DFT results

gaseous BeF2 / PBE0-D3(BJ) / Be-F bond distance, center to ligand 1.378 Å / q(Be) of the central atom, IAO 1.74 e / QTAIM charge on the central Be 1.76 e